Simulation summary

PBEsol gives GaSc$_{4}$N$_{5}$ (I$\bar{4}$, #82) an elastic Debye temperature of 479.2 K.